## Ba3Rh4Zn4 (I-43m)
r²SCAN results
field gradient Vzz (Zn): -8.62 ×10²¹ V/m²
field gradient's asymmetry (Zn): 0.00
quadrupole coupling size (Zn): 25.4 MHz
highest NQR line (Zn): 7.63 MHz

## Cr1 F6 Mg2 (P4₂/mnm, no. 136)
r²SCAN+U results
field gradient Vzz (Mg): -1.05 ×10²¹ V/m²
field gradient's asymmetry (Mg): 0.93
quadrupole coupling size (Mg): 5.04 MHz
highest NQR line (Mg): 1.35 MHz
field gradient Vzz (Cr): 11.6 ×10²¹ V/m²
field gradient's asymmetry (Cr): 0.16

## As1 S4 Tl3 (Pnma, no. 62)
r²SCAN+rVV10 results
field gradient Vzz (As): 1.44 ×10²¹ V/m²
field gradient's asymmetry (As): 0.22
quadrupole coupling size (As): 10.8 MHz
highest NQR line (As): 5.45 MHz

## Cr1 La1 O6 Te1 (P3̄1c, no. 163)
r²SCAN+U results
field gradient Vzz (La): -11.2 ×10²¹ V/m²
field gradient's asymmetry (La): 0.00
quadrupole coupling size (La): 55.8 MHz
highest NQR line (La): 12.0 MHz
field gradient Vzz (Cr): 1.00 ×10²¹ V/m²
field gradient's asymmetry (Cr): 0.02

## C1 Co4 Ga2 Mn2 (I4/mmm, no. 139)
r²SCAN results
field gradient Vzz (Mn): -6.63 ×10²¹ V/m²
field gradient's asymmetry (Mn): 0.00
quadrupole coupling size (Mn): 52.9 MHz
highest NQR line (Mn): 15.9 MHz
field gradient Vzz (Co): 3.47 ×10²¹ V/m²
field gradient's asymmetry (Co): 0.66

## Ag2 Hf1 K2 Te4 (C222, no. 21)
r²SCAN+rVV10 results
field gradient Vzz (K): -0.51 ×10²¹ V/m²
field gradient's asymmetry (K): 0.77
quadrupole coupling size (K): 0.743 MHz
highest NQR line (K): 0.406 MHz
field gradient Vzz (Hf): -1.29 ×10²¹ V/m²
field gradient's asymmetry (Hf): 0.35

## Cl1 Cs1 O3 U1 (P2₁/m, no. 11)
r²SCAN results
field gradient Vzz (Cl): -5.47 ×10²¹ V/m²
field gradient's asymmetry (Cl): 0.39
quadrupole coupling size (Cl): 10.8 MHz
highest NQR line (Cl): 5.54 MHz

## Se2 Te1 (P2₁/c, no. 14)
r²SCAN+rVV10 results
field gradient Vzz (Te): -99.3 ×10²¹ V/m²
field gradient's asymmetry (Te): 0.19

## Ni2 Sc1 Zr1 (Amm2, no. 38)
r²SCAN results
field gradient Vzz (Sc): -0.78 ×10²¹ V/m²
field gradient's asymmetry (Sc): 0.43
quadrupole coupling size (Sc): 4.17 MHz
highest NQR line (Sc): 0.877 MHz
field gradient Vzz (Zr): 2.09 ×10²¹ V/m²
field gradient's asymmetry (Zr): 0.03

## tetragonal barium metaplumbate (I4/mcm, no. 140)
r²SCAN results
field gradient Vzz (Ba): -8.03 ×10²¹ V/m²
field gradient's asymmetry (Ba): 0.00
quadrupole coupling size (Ba): 45.8 MHz
highest NQR line (Ba): 22.9 MHz
field gradient Vzz (Pb): 1.87 ×10²¹ V/m²
field gradient's asymmetry (Pb): 0.00

## Bi1 Li6 Sb1 (R3̄m, no. 166)
r²SCAN results
field gradient Vzz (Bi): 1.47 ×10²¹ V/m²
field gradient's asymmetry (Bi): 0.00
quadrupole coupling size (Bi): 15.0 MHz
highest NQR line (Bi): 2.49 MHz
field gradient Vzz (Sb): -0.71 ×10²¹ V/m²
field gradient's asymmetry (Sb): 0.00

## Na3Bi2SbS6 (C2/m)
r²SCAN results
field gradient Vzz (Bi): 3.56 ×10²¹ V/m²
field gradient's asymmetry (Bi): 0.07
quadrupole coupling size (Bi): 36.3 MHz
highest NQR line (Bi): 6.04 MHz
field gradient Vzz (Sb): 1.49 ×10²¹ V/m²
field gradient's asymmetry (Sb): 0.48

## Cs2 H6 Pd1 (Fm3̄m, no. 225)
r²SCAN results
field gradient Vzz (Cs): 0.00 ×10²¹ V/m²
field gradient Vzz (Pd): 0.00 ×10²¹ V/m²
field gradient Vzz (H): 1.09 ×10²¹ V/m²
field gradient's asymmetry (H): 0.00
quadrupole coupling size (H): 0.076 MHz
highest NQR line (H): 0.057 MHz

## Cl1 I5 Tl2 Zr1 (I4mm, no. 107)
r²SCAN+rVV10 results
field gradient Vzz (Tl): 1.49 ×10²¹ V/m²
field gradient's asymmetry (Tl): 0.10
field gradient Vzz (Zr): -7.16 ×10²¹ V/m²
field gradient's asymmetry (Zr): 0.00
quadrupole coupling size (Zr): 30.5 MHz
highest NQR line (Zr): 9.14 MHz

## As1 Ba6 N1 Sb2 (P2₁/c, no. 14)
r²SCAN+rVV10 results
field gradient Vzz (Sb): -4.18 ×10²¹ V/m²
field gradient's asymmetry (Sb): 0.68
quadrupole coupling size (Sb): 54.9 MHz
highest NQR line (Sb): 15.3 MHz
field gradient Vzz (As): 3.01 ×10²¹ V/m²
field gradient's asymmetry (As): 0.56

## Ge1 Mg1 Y1 (Pnma, no. 62)
r²SCAN results
field gradient Vzz (Ge): 7.85 ×10²¹ V/m²
field gradient's asymmetry (Ge): 0.10
quadrupole coupling size (Ge): 37.2 MHz
highest NQR line (Ge): 6.19 MHz

## La3Zn3Si2 (Cmcm)
r²SCAN results
field gradient Vzz (Si): 1.64 ×10²¹ V/m²
field gradient's asymmetry (Si): 0.88

## Cl4 Cs1 Cu1 Tl1 (P2₁/m, no. 11)
r²SCAN+U+rVV10 results
field gradient Vzz (Cu): -16.6 ×10²¹ V/m²
field gradient's asymmetry (Cu): 0.46
quadrupole coupling size (Cu): 88.5 MHz
highest NQR line (Cu): 45.7 MHz

## LaCo2Sb2 (I4/mmm)
r²SCAN results
field gradient Vzz (La): -2.97 ×10²¹ V/m²
field gradient's asymmetry (La): 0.00
quadrupole coupling size (La): 14.8 MHz
highest NQR line (La): 3.17 MHz
field gradient Vzz (Co): -4.32 ×10²¹ V/m²
field gradient's asymmetry (Co): 0.15

## BaAg4Se3 (Cmcm)
r²SCAN results
field gradient Vzz (Ba): 3.47 ×10²¹ V/m²
field gradient's asymmetry (Ba): 0.78
quadrupole coupling size (Ba): 19.8 MHz
highest NQR line (Ba): 10.9 MHz

## Cl6 V1 Zr1 (P3̄1c, no. 163)
r²SCAN+U+rVV10 results
field gradient Vzz (Zr): 0.176 ×10²¹ V/m²
field gradient's asymmetry (Zr): 0.00
quadrupole coupling size (Zr): 0.749 MHz
highest NQR line (Zr): 0.225 MHz
field gradient Vzz (V): -0.32 ×10²¹ V/m²
field gradient's asymmetry (V): 0.00

## Ge2 Ru1 (C2/m, no. 12)
r²SCAN results
field gradient Vzz (Ru): 8.20 ×10²¹ V/m²
field gradient's asymmetry (Ru): 0.77
quadrupole coupling size (Ru): 91.2 MHz
highest NQR line (Ru): 25.1 MHz

## Cu6 Nb1 Ta1 Te8 (P4̄m2, no. 115)
r²SCAN+rVV10 results
field gradient Vzz (Ta): 0.063 ×10²¹ V/m²
field gradient's asymmetry (Ta): 0.00
quadrupole coupling size (Ta): 4.86 MHz
highest NQR line (Ta): 1.04 MHz
field gradient Vzz (Nb): -0.031 ×10²¹ V/m²
field gradient's asymmetry (Nb): 0.00

## NiPdPtSn (P4/nmm)
r²SCAN results
field gradient Vzz (Ni): 1.92 ×10²¹ V/m²
field gradient's asymmetry (Ni): 0.00
quadrupole coupling size (Ni): 7.53 MHz
highest NQR line (Ni): 3.76 MHz
field gradient Vzz (Pd): 4.69 ×10²¹ V/m²
field gradient's asymmetry (Pd): 0.00